At the GLLB-SC level, Hf8O15 [P1] shows a theoretical energy gap at the GLLB-SC level of 3.01 eV.

At the GLLB-SC level, CsHgSb [I4/mmm] shows a theoretical energy gap at the GLLB-SC level of 1.24 eV.